Calculated properties

## model 2 of an O vacancy with added 2 H near the a-SiO₂/a-InGaZnO₄ interface, 1.7 Å from interface 1 on the amorphous SiO₂ side
TASK results
remark: one site in one model; the passivant doesn't stay bonded at the defect; includes a wider rearrangement of the stack; an unsure charge correction; its depth differs with its charge; the same calculation in HSE06 missed its lab check
transition level above valence band of amorphous InGaZnO4 (+4/0): 1.51 eV

## an O vacancy near the interface of amorphous Al2O3 on amorphous InGaZnO4, 6.4 Å into the amorphous InGaZnO4 from interface 1
TASK results
remark: one site in one model; one charge is only metastable; the glass itself may hold the carrier; the defect moves or rebonds away from this site; a lower structure may be missing; the same calculation in HSE06 missed its lab check
transition level above valence band of amorphous InGaZnO4 (+2/+1): 3.26 eV

## interstitial O near the a-HfO₂/a-InGaZnO₄ interface, 1.8 Å into the amorphous HfO2 from interface 1, bonded to 3 Hf at charge +2, bonded to 1 Ga + 2 Hf + 1 In at charge -2
TASK results
remark: one site in one model; the defect moves or rebonds away from this site; its depth differs with its charge; the same calculation in HSE06 missed its lab check
transition level above valence band of amorphous InGaZnO4 (0/-2): 1.14 eV